Computed values

Compound, Symmetry, System, Theory, Remark, Result
Sr2HfZrO6, "Fm-3m, No. 225", -, MACE-MPA-0+D3(BJ) (machine-learned potential), -, mean atomic volume 14.3 Å³/atom
ZrVSe2Te2, -, 2D sheet, r2SCAN meta-GGA, doubtful, work function Φ 5.25 eV
B3AsSb2, "P3m1, No. 156", -, DFT (PBEsol), -, mass density 5.934 g/cc; average nearest-neighbor distance 2.165 Å; unit-cell parameter a 3.576 Å; cell parameter along the c axis 17.73 Å; average nearest-neighbor distance at the 4-coordinate B site 2.199 Å
Sn5Ge3C4, "P3m1, No. 156", -, MACE-MPA-0 (machine-learned potential), -, mean atomic volume 19.4 Å³/atom